Task: estimate the HSE06+SOC result for In0.375Ga0.625As0.4375Sb0.5625/In0.125Al0.75Ga0.125As0.1875Sb0.8125 on InAs(001).
Answer: conduction band discontinuity ΔEc (positive if higher in the second layer) 0.923 eV, valence band discontinuity ΔEv (positive if higher in the first layer) 0.181 eV, calculated energy gap of the first layer 0.323 eV and calculated energy gap of the second layer 1.43 eV